compound	space group	case	theory	result	measured
tetragonal Ta₂Fe₄ZnSi (tantalum iron zinc silicide)	P4/mmm, no. 123	-	r²SCAN+rVV10	fully quasi-harmonic mean linear thermal expansivity at T = 300 K computed with r2SCAN 6.6 ppm/K; fraction of the positive contribution to thermal expansion canceled by modes with negative Grüneisen parameters at 300 K (r2SCAN) 0.00 %	-
trigonal RbK₄Ba intermetallic	P3̄m1, no. 164	start: r²SCAN	G₀W₀@r²SCAN	hot-electron lifetime at 2 eV (G0W0) 2.1 fs; λ_IMFP of electrons at an energy of 2 eV (G0W0) 0.8 nm; G0W0 quasiparticle lifetime of holes 2 eV below the Fermi level 1.0 fs; inelastic mean free path (IMFP) of 2 eV holes from G₀W₀ 0.4 nm; λ_IMFP of electrons at an energy of 5 eV (G0W0) 0.1 nm	-
trigonal Hf₂ON₂	P3̄c1, no. 165	-	DFT-HSE06	calculated lowest direct bandgap 3.75 eV; calculated E_gap with SO coupling 3.62 eV; ρ 10.60 g cm⁻³; decomposition energy (negative if stable) 101 meV atom⁻¹	-
orthorhombic CaTi₂O₅ (calcium titanium oxide)	Cmcm, no. 63	-	DFT-r2SCAN	magnetization M 0.00 μB/atom	-
monoclinic GeBO₃	P2₁/c, no. 14	-	DFT-HSE06	calculated lowest direct bandgap 6.10 eV; calculated E_gap with SO coupling 6.03 eV; ρ 2.82 g cm⁻³; decomposition energy (negative if stable) 65 meV atom⁻¹	-
rutile ZnF2	P42/mnm	-	DFT-r2SCAN	ρ 4.96 g cm⁻³; decomposition energy (negative if stable) -2559 meV atom⁻¹; cohesive energy Ec 3.67 eV/atom	density = 4.95 g/cm³ (298 K), cohesive energy = 3.63 eV per atom (heats of formation)
cubic Al₃S₄ (aluminum sulfide)	Fd3̄m, no. 227	-	DFT-r2SCAN	ΔHf -1.05 eV/atom	-
hexagonal LuW₂C₃ (lutetium tungsten carbide)	P6₃/mmc, no. 194	-	DFT-r2SCAN	r2SCAN logarithmically averaged phonon energy ħω_log 31.9 meV; r2SCAN London penetration depth λL in the clean limit 58 nm; coherence length ξ of the defect-free superconductor calculated with the r2SCAN functional 69 nm; r2SCAN superconducting gap anisotropy on the Fermi surface 42 %; electron–phonon coupling constant times mean square phonon energy in r2SCAN 1454 meV²	-